At the HSE06 ΔSCF on r2SCAN+rVV10 geometries level, a C atom (in a molecule with no bond to the surface; bonded to 3 H and C; one of 2 alike) of intact adsorbed Hf(MeCp)2Me(OMe) on amorphous SiO₂ with a surface Si-CH₃ density of 4.1 nm⁻² (areal coverage of 0.69 per square nanometer) (remark: its lab check passed, but had no case like this; one small patch, and a learned potential made the glass) shows a C 1s BE (vs. E_vac of the adsorbate-free surface, one-point calibration to experiment) of 289.63 eV.